Ba<sub>2</sub>AlNbO<sub>6</sub> (#225), -2.4% strain applied along the [111] axis by HSE -> calculated band gap 4.38 eV
HfZrAuAg (#99) by GGA-PBEsol -> volume 19.1 Å³/atom
SnPbGe4S2Te4 (Cm), -1.5% biaxial strain in the (001) plane by HSE -> longest distance from Sn to its first shell of neighbours 2.684 Å, strain normal to the (001) plane 1.575 %
CoInO4 (P21/c) by GGA-PBEsol -> lowest optical phonon at the zone centre (negative if imaginary) 93.36 cm⁻¹